Simulation summary

Formula; Space group; Theory; Remark; Formation energy [eV/atom]; measured
BrI₆K; C2/m, No. 12; BEEF-vdW; doubtful: it includes the strain energy of another functional's geometry; -0.65; -
AlBa₂Pt; R3m, No. 160; rev-vdW-DF2; -; -0.61; -
Cr₂InO₈Sc; P3̄m1, No. 164; HSE06; doubtful: it includes the strain energy of another functional's geometry; -1.86; -
Bi₄Mg₂Ni₄TiZr; I4̄, No. 82; SevenNet-l3i5 (machine-learned potential); -; -0.29; -
Ga₂NiRu₃; P3̄m1, No. 164; r2SCAN; -; -0.15; -
LiAl2TaO6; R-3; MACE-MPA-0 (machine-learned potential); -; -2.90; -
Cs3Cl2Br; P-6m2; PBEsol; -; -1.95; -
Cd₃Hg₂Se₅; Imm2, No. 44; LDA; doubtful: it includes the strain energy of another functional's geometry; -0.37; -
S₆Se₂Sn₃Ti; C2, No. 5; SevenNet-l3i5 (machine-learned potential); -; -0.57; -
Mo₃Ti₄; C2/m, No. 12; LDA; doubtful: it includes the strain energy of another functional's geometry; -0.12; -
hexagonal Cr₂N; -; PET-OMat-S (machine-learned potential); -; -0.44; formation enthalpy = -125.5 kJ/mol, or -0.4336 eV/atom (hexagonal, 298 K)
GaGeKO₄; I4̄, No. 82; MACE-MPA-0 (machine-learned potential); -; -1.99; -
Br₃CsPb; Cmcm, No. 63; N12; -; -1.27; -
CoIr₄Zr₅; P4/mmm, No. 123; SevenNet-l3i5 (machine-learned potential); -; -0.70; -
C₁₆H₁₂O₂; P2₁, No. 4; rVV10; -; -0.17; -
P₃Ta₂; C2/m, No. 12; HSE06; -; -0.67; -
Ir₅RhTa₂; Amm2, No. 38; PBEsol; -; -0.67; -
Bi₂Pb₂S₇; Imma, No. 74; PBEsol; -; -0.14; -
Ca₂PdZn₂; Immm, No. 71; PBEsol; -; -0.45; -
Al₂GaIr₂PdTi₃; Amm2, No. 38; PET-MAD-S 1.6 (machine-learned potential); -; -0.87; -
HfSe₆SnZr; P3m1, No. 156; rev-vdW-DF2; -; -1.01; -
Mn3Fe2Pt; P3m1; PBEsol; "not the ground state; doubtful"; 0.07; -
AlPd₂Y; P6₃/mmc, No. 194; HSE06; -; -1.10; -
O₆UV₂; C2/m, No. 12; r2SCAN; -; -3.07; -